Crystal & Space group & Case & Functional & Surface energy [J/m2] \\
\hline
La$_{2}$FeGaO$_{6}$ & P2$_{1}$/c & (111) facet & r2SCAN+U & 1.1 \\